Simulation summary

Q: What does HSE12s give for Sc$_{5}$Ga$_{2}$Sn [Fmmm]?
A: The electronic density of states near the Fermi level (within about 0.4 eV) is 0.661 states/eV per atom.

Q: What does DFT (r2SCAN) give for Ag3As2O8 [P-1]?
A: The electronic density of states near the Fermi level (within about 0.4 eV) is 0.316 states/eV per atom.

Task: estimate the AM05 result for Cu substituting for Co in Y2CoZn [Fm-3m] (1 in 8).
Answer: electronic density of states near the Fermi level (within about 0.4 eV) 0.752 states/eV per atom

Q: What does DFT (LDA) give for a neutral O interstitial in MgSc2Zn [P4/mmm] (32-atom cell)?
A: The electronic density of states near the Fermi level (within about 0.4 eV) is 0.899 states/eV per atom.